Calculated properties

WC predicts that CaZnGe [P6₃/mmc, No. 194] has an elastic stiffness c33 of 63.71 GPa, an elastic stiffness c44 of 45.98 GPa, a ν_VRH of 0.197, a polycrystalline longitudinal elastic wave velocity vl of 5.089 km/s, a polycrystalline transverse sound velocity of 3.126 km/s and a Debye characteristic temperature from elastic data of 372.7 K.

HSE06+D3 predicts that MgAl₂SnO₆ [P3̄m1, No. 164] has an elastic stiffness c33 of 50.64 GPa, an elastic stiffness c44 of 35.36 GPa and a ν_VRH of 0.216.

DFT (PBEsol) gives strontium tungstate [I4₁/amd, No. 141] (on the lattice of BaWO4) an elastic stiffness c33 of 81.19 GPa, an elastic stiffness c44 of 16.69 GPa, a ν_VRH of 0.261, a polycrystalline longitudinal elastic wave velocity vl of 3.256 km/s, a polycrystalline transverse sound velocity of 1.853 km/s and a Debye characteristic temperature from elastic data of 230.0 K.

r2SCAN meta-GGA predicts that Na₂NbVS₄ [P6̄m2, No. 187] has an elastic stiffness c33 of 154.2 GPa, an elastic stiffness c44 of 47.25 GPa, a ν_VRH of 0.225, a polycrystalline longitudinal elastic wave velocity vl of 6.371 km/s, a polycrystalline transverse sound velocity of 3.794 km/s and a Debye characteristic temperature from elastic data of 484.3 K.